Computed values

the (11-20) CoPtNi3 surface (space group R3m) (t_film = 7.7 Å) was studied in r2SCAN meta-GGA (remark: doubtful: it includes the strain energy of another functional's geometry), where its specific surface energy equals 2.11 J/m². the (110) V5MnRu4 surface (space group P4/mmm) (t_film = 8.3 Å) was studied in r2SCAN meta-GGA, where its specific surface energy equals 2.64 J/m². Within r2SCAN+D3(BJ)-ATM, hydrogen substituting for oxygen (HO) in scheelite-type HfGeO4 (1 out of 16) is found to have a calculated largest E_g near the Fermi energy of 2.654 eV and a calculated energy gap between occupied and unoccupied states of 0.789 eV. Within AFQMC, KBaHgBi (space group F-43m) is found to have a cohesive energy per atom of 2.161 eV atom⁻¹. The (100) surface of Nb2WSi2 (space group P4/mbm) (9.8 Å film) was studied in HSE12s, where its calculated E_g equals 0.00 eV. Aluminum substituting for zinc (AlZn) (site 1 of 4) in Hg3Zn4Te7 (space group Cm) (1 out of 12) was studied in HSE06 hybrid DFT, where its calculated largest E_g near the Fermi energy equals 0.655 eV and its calculated energy gap between occupied and unoccupied states equals 0.000 eV. Within PET-MAD-S 1.6 (machine-learned potential), Ti2TaNbMo12 (space group I4/mmm) is found to have a v_t (polycrystal) of 2.809 km s⁻¹ and a Debye temperature Θ_D from the average sound velocity of 371.3 K. Within revTPSS, Ta4Pd (space group P-1) is found to have a mean density of states in a window of roughly ±0.4 eV centred on E_F of 0.863 states/eV per atom. Within HSE12s, the (110) BaInTaO5 surface (space group C2/c) (t_film = 11.0 Å) is found to have an E_vac − E_CBM of 2.05 eV. Within DFT (PBEsol), Te substituting for Se in cubic Na3PSe4 (space group I-43m) (1 in 16) is found to have a ΔE_sub of 0.61 eV. A free-standing 2D crystal of Sr2TeBr2 (space group R-3m) (3 layers thick) was studied in TASK, where its ionization potential equals 6.19 eV. Within HSE06+D3(BJ), AlTe (space group C2/m) is found to have an arithmetic mean of the Voigt and Reuss shear moduli of 19.76 GPa, a VRH Young's modulus of 48.92 GPa and a VRH Poisson's ratio of 0.238.